Mg$_{7}$Mn$_{3}$V$_{3}$O$_{13}$ (R3) was studied in r2SCAN meta-GGA, where its formation enthalpy equals -2.5 eV per atom. CaBi$_{2}$O$_{4}$ (C2/c) was studied in r2SCANh, where its formation enthalpy equals -1.9 eV per atom. Within r2SCANh, BaMg$_{7}$Al$_{4}$Te$_{14}$ (Cm) is found to have a formation enthalpy of -1.0 eV per atom. Zr$_{2}$Sn (I4/mcm) was studied in r2SCAN meta-GGA, where its formation enthalpy equals -0.5 eV per atom. Within HSE06+D3, Sn$_{5}$W$_{2}$S$_{13}$ (P312) is found to have a formation enthalpy of -0.6 eV per atom. Within r2SCAN meta-GGA, Zr$_{4}$Mo$_{3}$Re$_{3}$Tc$_{2}$ (Amm2) is found to have a formation enthalpy of -0.3 eV per atom. Within r2SCAN meta-GGA, NbZn$_{2}$Al (P4/mmm) is found to have a formation enthalpy of -0.3 eV per atom. Co$_{2}$CdIn$_{5}$ (Cccm) was studied in r2SCAN meta-GGA, where its formation enthalpy equals 0.1 eV per atom.